According to G0W0 with the Bethe-Salpeter equation (from r2SCAN), monoclinic Ag₂TeO₃ (space group P2₁/c, #14) (remark: estimated for the indirect exciton, with the direct one at 2.96 eV) has a calculated G0W0+BSE optical gap of 2.75 eV.
According to DFT-r2SCAN, NiAs-type IrSn (space group P6₃/mmc, #194) has a second-highest principal plasma energy divided by the highest of 1, an α_sol (flat surface) of 39 %, a visible light transmission (VLT) at 10 nm film thickness of 31 %, a plasmonic quality factor −ε1/ε2 at 633 nm of 0.51, a reflectance at 633 nm of 59 % and a polarization contrast in reflectance at 633 nm of 29 points.